Computed values

| formula | symmetry | system | functional | remark | result |
|---|---|---|---|---|---|
| gold silver germanide Au6Ag2Ge | Cmmm, #65 | - | EV93 | - | calculated band gap 0.00 eV |
| NiYb intermetallic | - | slab model of the (010) surface, thickness t ≈ 10 Å | DFT-PBEsol | - | lattice constant a 5.404 Å; unit-cell parameter b 7.225 Å; mean nearest-neighbor separation 2.540 Å; thickness t measured between outermost atomic centres 7.863 Å |
| InAu3Sn3 intermetallic | R-3, #148 | (10-11) face, 13.1 Å thin film | DFT-PBEsol | - | electron work function 4.34 eV |
| Sc5ZrAu4 intermetallic | P4/mmm, #123 | (110) face, 9.4 Å thin film | DFT-r2SCAN | - | electronic DOS in a window of about ±0.2 eV centered on the Fermi energy 0.906 states/eV per atom |
| LaV6Sn6 | P6/mmm | Sb substituting for Sn (site 1 of 3), 1 in 18 | HSEsol | - | electronic DOS in a window of about ±0.4 eV centered on the Fermi energy 0.365 states/eV per atom |
| W4Ir3RhNi16 | P-43m | - | DFT-r2SCAN | - | mean atomic volume 11.6 A^3/atom |
| lanthanum yttrium oxide | P-6m2, #187 | Zr-on-La substitution (ZrLa), 1 out of 6 | WC | doubtful: it includes the strain energy of another functional's geometry | substitution energy 0.19 eV |
| ThBrCl | P21/m, #11 | I-on-Br substitution (IBr), 1 out of 8 | rVV10 | - | substitution energy 0.58 eV |